DFT results

r2SCAN+rVV10 gives Hf3Te2 in I4/mmm a density of states within about 0.2 eV of the Fermi level of 0.432 states/eV per atom.